{"compound": "Sc₂InIrO₈", "space_group": "Cmmm, No. 65", "method": "r2SCAN", "calculated bandgap [eV]": 0.00}